According to DFT-r2SCAN, an O atom (of a hydroxyl; neighbours Zn at 1.98 Å (which has 4 O), In at 2.15 Å (5 O), In at 2.49 Å (6 O); H at 1.020 Å; 1.02 Å from the defect) at interstitial H (charge +1; as a hydroxyl; nearest metals Zn at 2.3 Å, Ga at 2.5 Å, In at 2.6 Å, Zn at 2.8 Å and In at 2.9 Å) in amorphous InGaZnO4 of low density (5.53 g/cm³) (remark: not checked against measurements; a learned potential made the glass; without the cell's charged background, about 0.2 eV higher per unit of positive charge; with the core hole its sign may differ) has an initial-state O 1s binding-energy shift (relative to its element's mean in the defect-free film) of 0.94 eV and an initial-state O 1s binding-energy shift (relative to the same atom without the defect) of 1.20 eV.
At the optB88-vdW//rev-vdW-DF2 level, Ni(iPr-dad)2 adsorbed on Si-terminated NiSi2(111) (iPr-dad: 1,4-diisopropyl-1,4-diazabutadiene) (remark: the same calculation in rev-vdW-DF2 missed its lab check on binding energies) shows a harmonic free energy of adsorption at 10 Pa (200 °C) of 0.00 eV, a harmonic free energy of adsorption at 10 Pa (300 °C) of 0.30 eV and a harmonic free energy of adsorption at 10 Pa (400 °C) of 0.59 eV.
According to DFT (LDA), bilayer α-In₂Se₃ with oppositely polarized layers (tetrahedral sides outward) sliding from AbBcA BaCcB into AbBcA CbAaC registry (layers pressed together at 1 GPa, registry given from bottom to top, anions as capital letters) (remark: not checked against measurements; a layer's own planes slip at some shifts, so it may keep its form only by symmetry; a change to the β form may be easier than sliding) has a sliding barrier of 37.48 meV per unit cell and a sliding barrier per area of 2.730 meV/Å².
At the a collision-limit estimate on r2SCAN-D4//PBE0-D3(BJ) level, the gas-phase reaction BCl(OiPr)2 → B(OiPr)2 + Cl (remark: not checked against measurements) shows a log10 of an upper bound on the high-pressure rate constant in s⁻¹ (200 °C) of -38.0, a log10 of an upper bound on the high-pressure rate constant in s⁻¹ (300 °C) of -28.3 and a log10 of an upper bound on the high-pressure rate constant in s⁻¹ (400 °C) of -21.5.
According to PBEsol on HSE06 geometries, interstitial P (Pᵢ) in InP (charge 0, spin 1/2, about Cs symmetry, nucleus: P with 4 In at 2.52 to 2.56 Å, 4.16 Å from the atom with the most spin, mean of 2 alike) (remark: the isotropic part lacks core polarization; in a test radical the isotropic part was over 25% off the all-electron value) has an isotropic ³¹P hyperfine coupling a of 30.7 MHz and an axial ³¹P hyperfine coupling b (A∥ = a + 2b) of 3.96 MHz.
At the binary-encounter-Bethe (BEB) theory on Hartree-Fock orbitals with an ωB97M-V threshold level, gaseous SnO(OH)2 (name: dihydroxooxotin) (remark: not checked against measurements) shows a peak total electron-impact ionization cross section of 8.21 Å² and an electron energy at the peak of the ionization cross section of 88 eV.
At the ωB97M-V/SMD//B3LYP-D4 level, the second transition state in the aqueous cleavage of the Si-Si bond of Si(OH)2-Si on an edge of a ten-atom cage cut from silicon and capped with H, as on a (100) face (a cluster model of silicon) by HF (3 further explicit waters, etchant at 1 mol/L, associative path; at this point: Si-Si breaks) (remark: the vibrations don't confirm a saddle) shows a Si-Si Wiberg bond order (bond to the leaving group) of 0.24, an intrinsic atomic orbital charge on the central Si of 1.52 e and an intrinsic atomic orbital charge on the leaving Si of -0.40 e.
At the RPBE ΔSCF on r2SCAN+rVV10 geometries level, a C atom (bonded to H, N and C, and to Ir of the surface; one of 2 alike) of intact adsorbed pyridine on bare (111)-oriented iridium surface (at a coverage of 0.98/nm²) (remark: not checked against measurements) shows a core-level C 1s binding-energy shift (relative to C bonded to H, N and C in gaseous pyridine, after adding the adsorbate-free surface's work function) of -1.00 eV.
At the a collision-limit estimate on CCSD(T)//PBE0-D3(BJ) level, the gas-phase reaction B(OtBu)3 → B(OtBu)2 + OtBu (remark: not checked against measurements) shows a log10 of an upper bound on the high-pressure rate constant in s⁻¹ (200 °C) of -40.6, a log10 of an upper bound on the high-pressure rate constant in s⁻¹ (300 °C) of -29.8 and a log10 of an upper bound on the high-pressure rate constant in s⁻¹ (400 °C) of -22.1.
At the scalar-relativistic r2SCAN level, the O–S pair (neutral atoms, isolated) (lowest-energy electronic solution found, vs. two non-interacting atoms) (remark: not checked against measurements) shows an interaction energy (0.1 Å apart) of 9594.4 eV, an interaction energy (0.125 Å apart) of 6741.3 eV, an interaction energy (0.15 Å apart) of 4987.3 eV, an interaction energy (0.2 Å apart) of 2989.1 eV, an interaction energy (0.25 Å apart) of 1902.8 eV and an interaction energy (0.3 Å apart) of 1259.2 eV.
At the r2SCAN+rVV10 level, HBr adsorbed on fluorinated monoclinic HfO2(001), with 7.6 bridging F per nm² (coverage 0.95 per nm², intact) (remark: not checked against measurements; one of several forms of this termination; the surface is metastable, as it has a lower form; at best metastable, as a reacted form is lower in r2SCAN+rVV10) shows an adsorption energy (negative if bound) of -0.60 eV.
At the DFT-PBEsol level, Cr on C's site in 4H-SiC (P63mc) (4H polytype, quasi-cubic (k) C site, charge +1, 3 unpaired electrons, Cr relaxed off the site, like an interstitial beside a vacancy) (remark: from a small supercell, whose images affect the defect strongly) shows an on-site force constant of Cr (softest direction) of 12.2 eV/Å², an on-site force constant of Cr (intermediate direction) of 26.5 eV/Å² and an on-site force constant of Cr (stiffest direction) of 26.8 eV/Å².
At the RPBE ΔSCF on r2SCAN+rVV10 geometries level, a surface W atom (bonded to H and 10 W, and to Si of the adsorbate; level with the adsorbate-free surface's top heavy atom) beside reacted SiH2Cl2 (split into SiH2 (on W) and 2 × Cl (on W)) on bare W(110) (coverage 0.88 per nm²) (remark: its lab check passed, but had no case like this; other products may be lower) shows a core-level W 4f7/2 binding energy (from the Fermi level, calibrated to one measured line) of 31.11 eV and a core-level W 4f7/2 binding-energy shift (relative to the substrate's own line) of -0.28 eV.
According to DFT-r2SCAN, the (111) intrinsic stacking fault in AsIn (F4̄3m, No. 216) (2% biaxial tensile strain in the plane) (remark: not checked against measurements) has a fault energy of 36.8 mJ/m².
At the RPBE//r2SCAN+rVV10 level, the reaction MoO2Cl2 → MoO2Cl* + Cl* (dissociative adsorption) on bare Al(111) (1.10 nm² cell) (remark: not checked against measurements; a structure isn't fully relaxed) shows a reaction energy (from the separated reactants to the product) of -0.85 eV.
According to r2SCAN with spin–orbit coupling + a Boltzmann size-effect model, B₂LuRh₃ (P6/mmm, No. 191) (grain-boundary-free, perfectly rough surfaces (p = 0), orientationally averaged) (remark: not checked against measurements; its bulk resistivity comes from a calculation that missed its lab check) has a square-wire resistivity at 295 K (5 nm wide) of 127 μΩ cm, a square-wire resistivity at 295 K (10 nm wide) of 96.1 μΩ cm, a square-wire resistivity at 295 K (20 nm wide) of 80.6 μΩ cm and a square-wire resistivity at 295 K (50 nm wide) of 71.8 μΩ cm.